Simulation summary

Within optB88-vdW//rev-vdW-DF2, CH$_{3}$O on Ru(10$\bar{1}$5) precovered with 1.8 ethylbenzene molecules per nm² (1.69 nm² cell, PhEt: ethylbenzene) (remark: the same calculation in rev-vdW-DF2 missed its lab check on clean surfaces; the clean surface's cell may differ in width) is found to have a change in adsorption energy relative to the clean surface (positive = weaker binding) of 0.08 eV.

SiH$_{2}$Cl$_{2}$* on Si-terminated NbSi$_{2}$(10$\bar{1}$2) precovered by CH$_{3}$* at 7.8 nm⁻² (A = 1.53 nm²) was studied in r2SCAN+rVV10//rev-vdW-DF2 (remark: the same calculation in rev-vdW-DF2 missed its lab check on clean surfaces; the surface itself rearranges; it may split as it lands; an adsorbed state may be short-lived; may include a further rebuilding of the surface; it binds differently on the clean surface), where its change in adsorption energy relative to the clean surface (positive = weaker binding) equals 0.65 eV.

Within r2SCAN+rVV10//rev-vdW-DF2, AlH(CH$_{3}$)$_{2}$ on Al/Sc-terminated Al$_{3}$Sc(111) with 4.3 preadsorbed N(CH$_{3}$)$_{2}$ per nm² (A = 1.16 nm²) (remark: the same calculation in rev-vdW-DF2 missed its lab check on clean surfaces; an adsorbed state may be short-lived; it binds differently on the clean surface) is found to have a change in adsorption energy relative to the clean surface (positive = weaker binding) of 0.14 eV.

HI adsorbed on Mo(110) already carrying 5.3 I adatoms per square nanometre (A = 1.12 nm²) was studied in RPBE//rev-vdW-DF2 (remark: the same calculation in rev-vdW-DF2 missed its lab check on clean surfaces; an adsorbed state may be short-lived), where its change in adsorption energy relative to the clean surface (positive = weaker binding) equals 0.57 eV.

NH$_{3}$ on the methylcyclopentadienyl-modified Rh(111) slab (initial MeCp surface density 1.9 per nm²) (A = 1.57 nm²) was studied in RPBE//rev-vdW-DF2 (remark: the same calculation in rev-vdW-DF2 missed its lab check on clean surfaces; the clean surface's cell may differ in width), where its change in adsorption energy relative to the clean surface (positive = weaker binding) equals 0.39 eV.

Within rev-vdW-DF2, H2O2 adsorbed on Ir(111) precovered with 3.1 acac per nm² (1.61 nm² cell, acac: acetylacetonate) (remark: this method missed its lab check on clean surfaces; the layer has a lower arrangement that the search missed; the search may have missed a lower arrangement of the layer; the clean surface's cell may differ in width; it binds differently on the clean surface) is found to have a change in adsorption energy relative to the clean surface (positive = weaker binding) of 0.21 eV.

Within r2SCAN+rVV10//rev-vdW-DF2, SiH$_{3}$SiHSiH$_{3}$ on δ-Ni$_{2}$Si(100) in the b < a < c setting, Ni-terminated, precovered with CO (5.7 nm⁻²) (A = 1.05 nm²) (remark: the same calculation in rev-vdW-DF2 missed its lab check on clean surfaces; the layer rearranges into a higher form than its reference, and a lower one may exist; an adsorbate has partly split; a bond is so stretched that an adsorbate may be little more than its pieces; an adsorbed state may be short-lived) is found to have a change in adsorption energy relative to the clean surface (positive = weaker binding) of 2.48 eV.

Within RPBE//rev-vdW-DF2, AlH(CH$_{3}$) on EtCp-covered Al/Ni-terminated NiAl(110) (3.0 EtCp per nm²) (A = 1.64 nm²) (remark: the same calculation in rev-vdW-DF2 missed its lab check on clean surfaces; an adsorbed state may be short-lived; the clean surface's cell may differ in width) is found to have a change in adsorption energy relative to the clean surface (positive = weaker binding) of 0.55 eV.

Within optB88-vdW//rev-vdW-DF2, SiH$_{4}$ on Si-terminated Mo$_{3}$Si(110) with 17.7 preadsorbed Si atoms per nm² (A = 1.35 nm²) (remark: the same calculation in rev-vdW-DF2 missed its lab check on clean surfaces; the search may have missed a lower arrangement of the layer; it binds differently on the clean surface) is found to have a change in adsorption energy relative to the clean surface (positive = weaker binding) of 0.86 eV.

SiH$_{3}$N(CH$_{3}$)$_{2}$ on Ni/Si-terminated NiSi(111) with 2.6 preadsorbed PF$_{3}$ per nm² (A = 1.16 nm²) was studied in RPBE//rev-vdW-DF2 (remark: the same calculation in rev-vdW-DF2 missed its lab check on clean surfaces; the layer rearranges into a higher form than its reference, and a lower one may exist; an adsorbed state may be short-lived; it may split as it lands; it binds differently on the clean surface), where its change in adsorption energy relative to the clean surface (positive = weaker binding) equals 0.49 eV.

SiH$_{3}$SiH$_{2}$SiH$_{2}$* on Co/Si-terminated CoSi(100) bearing 1.3 pre-adsorbed N,N′-diisopropylacetamidinate (iPr-amd) ligands per nm² (1.56 nm² cell, iPr-amd: N,N'-diisopropylacetamidinate) was studied in RPBE//rev-vdW-DF2 (remark: the same calculation in rev-vdW-DF2 missed its lab check on clean surfaces; an adsorbate has partly split; an adsorbed state may be short-lived; the clean surface was searched harder than the layer; the clean surface's cell may differ in width), where its change in adsorption energy relative to the clean surface (positive = weaker binding) equals 1.23 eV.

adsorbed RuCl2(CO)3 on the Al-terminated (100) surface of RuAl at a preadsorbed Al coverage of 14.9 atoms nm⁻² (periodic surface cell of 1.07 square nanometres) was studied in optB88-vdW//rev-vdW-DF2 (remark: the same calculation in rev-vdW-DF2 missed its lab check on clean surfaces; it may split as it lands; an adsorbed state may be short-lived; the layer is metastable), where its change in adsorption energy relative to the clean surface (positive = weaker binding) equals -0.01 eV.

Within optB88-vdW//rev-vdW-DF2, SiH3N(CH3)2 adsorbed on Si-terminated CoSi2(111) precovered with 0.7 iPr-dad per nm² (1.49 nm² cell, iPr-dad: 1,4-diisopropyl-1,4-diazabutadiene) (remark: the same calculation in rev-vdW-DF2 missed its lab check on clean surfaces; it may split as it lands; the clean surface's cell may differ in width) is found to have a change in adsorption energy relative to the clean surface (positive = weaker binding) of 0.03 eV.